DFT results

Task: estimate the r2SCAN+rVV10 result for Bi3InTe6 (space group P3m1) (spin polarisation off).
Answer: formation energy -0.29 eV/atom

Task: estimate the r2SCAN+rVV10 result for the C5H4 (101) surface (space group P21/m).
Answer: surface energy 0.19 J/m2

Q: What does r2SCAN meta-GGA give for Gd2MoO5 (space group Cm) (remark: the magnetic order is undecided)?
A: The largest atomic moment is 6.88 μB, the magnetisation is 0.04 T and the lead of parallel spins over the best other order is -4 meV per magnetic atom.

Q: What does r2SCANh give for CuCd4O5 (space group I4/m)?
A: The calculated least direct gap is 1.71 eV, the density is 8.05 g/cm³ and the energy above competing phases is 75 meV/atom.

Q: What does r2SCANh give for Cr2TcO6 (space group P-31m)?
A: The volume is 9.7 Å³/atom.

Q: What does HSEsol give for HgIn2GeAs4 (space group I-42m)?
A: The calculated band gap is 0.00 eV.

Task: estimate the r2SCAN meta-GGA result for Na2SnOsO6 (space group P21/c).
Answer: magnetic moment 0.20 μB/atom

Task: estimate the r2SCAN meta-GGA result for the Cs5AuSn4 (100) surface (space group I-4) (remark: perhaps lowered by a distortion).
Answer: surface energy 0.23 J/m2

Q: What does r2SCAN+rVV10 give for the Cu3HgS8 (001) surface (space group C2/m)?
A: The surface energy is 0.47 J/m2.

Q: What does r2SCAN+U give for Cu2BeO3 (space group P-4m2)?
A: The magnetic moment is 0.00 μB/atom.

Q: What does r2SCAN meta-GGA give for the L21 Fe2TiAl (111) surface?
A: The surface energy is 2.23 J/m2.

Task: estimate the r2SCAN+rVV10 result for AgMg2InTe4 (space group I-4).
Answer: volume 33.4 Å³/atom